DFT results

α-Al2O3 (R-3c), interstitial W, charge +2, spin 1, about S6 symmetry, nucleus: Al with 6 O at 1.78 to 2.18 Å, 2.31 Å from the atom with the most spin, mean of 2 alike | DD-PBE0 on HSE06 geometries (remark: the isotropic part lacks core polarization) | isotropic hyperfine parameter a for ²⁷Al: -21.8 MHz | ²⁷Al anisotropic hyperfine constant b (A∥ = a + 2b): 0.43 MHz
wurtzite ZnS with 8.33% Cd on the cation sublattice, zero stress, one Zn<sub>44</sub>Cd<sub>4</sub>S<sub>48</sub> special quasirandom structure (SQS), single-domain | HSE06 hybrid DFT (remark: not checked against measurements) | piezoelectric charge constant d33: 2.2 pm/V | piezoelectric charge constant d31: -1.3 pm/V | piezoelectric charge constant d15: -3.7 pm/V | d<sub>33</sub>,f of a substrate-clamped film along the c axis: 1.32 pm/V